First-principles data

Task: estimate the r2SCAN+rVV10 result for the reaction Nb-O + H2O → Nb-OH + H-O of one molecule with one Nb-O bond in amorphous-phase Nb₂O₅ (post-reaction structure, one 3.99 Å bond selected for a low transition state, 6 O on the attacked Nb, 2 Nb on the leaving O, angles to that bond at O of 55° and 167°) (remark: a learned potential made the glass; other bonds change too; the molecule splits at another bond first; the attacked bond doesn't fully break).
Answer: Bader charge on the attacked Nb atom 2.86 e, AIM charge on the departing oxygen atom -1.24 e, Bader charge q of the O from the incoming molecule -1.16 e and Bader charge on the transferred H atom 0.67 e

Task: estimate the r2SCAN ΔSCF on r2SCAN+rVV10 geometries result for an N atom (in N2; bonded to N, and to Cu of the surface) of reacted N2O (split into N2 (on Cu) and O (on Cu)) on adsorbate-free Cu (111) facet (θ = 1.14 nm⁻²) (remark: other products may be lower).
Answer: Fermi-referenced N 1s XPS binding energy calibrated to a single measured peak 400.67 eV

Task: estimate the HSE06 on r2SCAN geometries result for an In atom (bonded to 6 O at 2.10 to 2.38 Å) in In₂O₃ with an amorphous structure (defect-free, melt-quenched sample 4) (remark: such values missed their lab check, which had only other elements; a learned potential made the glass; the sign means little, as η is near 1).
Answer: ¹¹⁵In C_Q -155 MHz

Q: What does r2SCAN give for an In atom (neighbours O at 2.04, 2.10, 2.10, 2.25 and 2.37 Å; nearest metal Ga at 2.97 Å; 2.33 Å from the defect) at an O vacancy (charge +1; the missing O was bonded to 1 In and 2 Ga; nearest metals Ga at 1.8 Å, Ga at 1.8 Å, In at 2.3 Å, Zn at 3.1 Å and Ga at 3.4 Å) in In-Ga-Zn oxide (amorphous, 1:1:2 metal atomic ratio) (remark: not checked against measurements; a learned potential made the glass; this method's Ga and In couplings were 30 to 70% too small in two measured radicals; the isotropic part lacks core polarization; this form is never the stable one in HSE06)?
A: The ¹¹⁵In Fermi contact hyperfine coupling is -22.8 MHz, the weakest principal hyperfine coupling to the indium-115 nucleus is -8.0 MHz, the principal value of A(¹¹⁵In) with the second-largest magnitude is -29.0 MHz and the strongest principal hyperfine coupling to the indium-115 nucleus is -31.4 MHz.

Task: estimate the r2SCAN+rVV10 result for (La, Nb)-codoped t-Hf₀.₅Zr₀.₅O₂ (P42/nmc) with dopants on 12.5% and 12.5% of cation sites, respectively (zero external stress, random alloy modelled by one Hf₁₂Zr₁₂La₄Nb₄O₆₄ SQS) (remark: this method missed its lab check; the tetragonal cell is distorted, and is tetragonal only on average).
Answer: εr^S (static, mean) 38.9, ε_min^S (static, smallest principal value) 24.4, intermediate principal static dielectric constant at constant strain 42.5 and largest eigenvalue of the static dielectric tensor at fixed strain 49.8

Q: What does RPBE//r2SCAN+rVV10 give for the etch reaction ZnF2(s) + 2 NH3(g) → ZnF2(NH3)2(g) of bulk ZnF2 [P42/mnm] (remark: only r2SCAN+rVV10 has a lab check's verdict)?
A: The net reaction energy per atom removed is 0.10 eV.

Q: What does r2SCAN+rVV10 give for WSe₂ (2H, freestanding monolayer, 4% biaxial tension) with Nb in place of one W atom (remark: not checked against measurements)?
A: The formation energy in the neutral charge state with bulk bcc Nb and bcc W as references is -1.37 eV.

Task: estimate the detailed balance with unit sticking on rev-vdW-DF2 result for Al(C2H5)2F adsorbed on Al-terminated Al3Ta(110) (remark: this method missed its lab check on binding energies).
Answer: log10 of the desorption rate constant in s⁻¹ at 200 °C 0.7, log10 of the desorption rate constant in s⁻¹ at 300 °C 3.8 and log10 of the desorption rate constant in s⁻¹ at 400 °C 6.0